hcp Hf [P63/mmc], dilute Ta solute
functional: r²SCAN
enthalpy of solution of Ta substituting for Hf: 0.62 eV
Hf-site substitutional solution enthalpy of Ta at solute saturation: 0.62 eV
volume change per Ta atom substituting for Hf: -4.5 Å³